When dissociation of adsorbed HCO into CO* and H* on Al-terminated Ni2Al3(10-11) is calculated with rev-vdW-DF2 (remark: not checked against measurements), the energy of reaction with all species adsorbed separately is 1.01 eV.
When the surface reaction CH3OH_ads → CH3O_ads + H_ads on Ir(111) with 2.9 × 10¹⁴ cm⁻² of preadsorbed CH2CHCH2 (1.03 nm² cell) is calculated with r2SCAN+rVV10//rev-vdW-DF2 (remark: not checked against measurements), the energy of reaction with all species adsorbed separately is -0.25 eV.
We ran RPBE//rev-vdW-DF2 on the elementary step CoH(PF3)3* → CoH(PF3)2* + PF3* on CoSi2(110) with mixed Co/Si termination (remark: this method puts whole depositions too far uphill) and found that its energy of reaction with all species adsorbed separately is -0.78 eV.
When CH2C(O)CHCC* → CHC(O)CHCC* + H* on Rh(100) is calculated with optB88-vdW//rev-vdW-DF2 (remark: not checked against measurements), the energy of reaction with all species adsorbed separately is 0.43 eV.
We ran rev-vdW-DF2 on the reaction Ni(EtCp)2* → Ni(EtCp)* + (EtCp)* on Ni/Si-terminated NiSi(111) precovered with 1.3 (EtCp) per nm² (1.54 nm² cell) (remark: this method puts whole depositions too far uphill) and found that its energy of reaction with all species adsorbed separately is -2.39 eV.
We ran RPBE//rev-vdW-DF2 on the elementary step SiClOC(CH3)(CHC(CH3)(O))(ads) → SiOC(CH3)(CHC(CH3)(O))(ads) + Cl(ads) on ScSi(010) with Sc/Si termination, indexed with axes c < a < b (remark: not checked against measurements) and found that its energy of reaction with all species adsorbed separately is -0.99 eV.
When N2H4* → NH2NH* + H* on Mo(321) precovered with 12.6 NH/nm² (in-plane cell area 1.11 nm²) is calculated with r2SCAN+rVV10//rev-vdW-DF2 (remark: not checked against measurements), the energy of reaction with all species adsorbed separately is -1.35 eV.
We ran RPBE//rev-vdW-DF2 on AlH(CH3)2I* → AlH(CH3)I* + CH3* on the Al/Cu-terminated θ-CuAl2(101) surface (remark: this method puts whole depositions too far uphill; a bond is so stretched that an adsorbate may be little more than its pieces) and found that its energy of reaction with all species adsorbed separately is 0.02 eV.
We ran r2SCAN+rVV10//rev-vdW-DF2 on the reaction H2* → 2 H* on Ru/Si-terminated CsCl-type RuSi(110) precovered with 14.4 Si per nm² (0.97 nm² cell) (remark: not checked against measurements; the surface itself rearranges) and found that its energy of reaction with all species adsorbed separately is -0.41 eV.
We ran HSE06-D3(BJ)//r2SCAN+rVV10 with a ωB97M-V cluster correction on the reaction SiH2Cl2(g) → SiHCl2* + H* (dissociative adsorption; SiHCl2 goes to the Sn atom and H to the Ge atom) at the two atoms of one dimer (bare Ge and bare Sn) on otherwise H-covered Ge(001)-2×1 (2.56 nm² cell) (remark: not checked against measurements; one fragment hasn't reached its own site; other bonds change too; the product isn't quite the equation's) and found that its reaction energy from separated reactants to product is -0.63 eV.
We ran PBE0-D3(BJ) on r2SCAN+rVV10 geometries on the reaction Hf-O + H2O → Hf-OH + H-O of one molecule with one Hf-O bond in a-La2Hf2O7 (at one 2.03 Å bond picked for a low transition state, with the attacked Hf bonded to 6 O, and the leaving O to 1 Hf and 3 La at angles of 87°, 95° and 96° to the bond) (remark: the same calculation in r2SCAN+rVV10 missed its lab check on reaction energies; a learned potential made the glass; other bonds change too; the search is unsure in glasses with a metal; the molecule falls apart with no barrier; the attacked bond doesn't fully break; the energy may include a settling of the glass) and found that its overall reaction energy from the free gas molecule and guest-free glass to the product (negative if downhill) is -0.57 eV.
When the reaction O-H* + O-SiH3* → (O)2SiH2* + H2 (later ligand exchange; following O-H* + SiH3(NiPr2) → O-SiH3* + HNiPr2; the grafted Si is bonded to one O of the surface) on Si(100)-2×1 slab with one OH on every dimer atom on one side of the row and one H on every dimer atom on the other (1.18 nm² cell) is calculated with HSE06-D3(BJ)//r2SCAN+rVV10 (remark: not checked against measurements; may be largely strain), the E(separated products) − E(initial state) is -0.48 eV, the reaction energy to the bound products, pre-desorption is -0.54 eV and the ΔE_des (gaseous product) is 0.06 eV.
When the reaction As-As + HF → As-F + H-As of one molecule with one As-As bond in a-As2Se3 (lowest found in a search over such bonds) is calculated with r2SCAN on r2SCAN+rVV10 geometries (remark: the same calculation in r2SCAN+rVV10 missed its lab check on reaction energies; a learned potential made the glass), the overall reaction energy from the free gas molecule and guest-free glass to the product (negative if downhill) is 0.08 eV.
When SiH2F* → SiHF* + H* on Pt(111) is calculated with rev-vdW-DF2 (remark: not checked against measurements), the energy of reaction with all species adsorbed separately is -1.12 eV.
We ran r2SCAN+rVV10//rev-vdW-DF2 on dissociation of adsorbed SiF2I into SiF2* and I* on Si-terminated Mo5Si3(110) (remark: not checked against measurements) and found that its energy of reaction with all species adsorbed separately is -1.06 eV.
When the surface reaction PH(ads) → H(ads) + P(ads) on Al-terminated NiAl(100) is calculated with optB88-vdW//rev-vdW-DF2 (remark: not checked against measurements), the energy of reaction with all species adsorbed separately is -0.68 eV.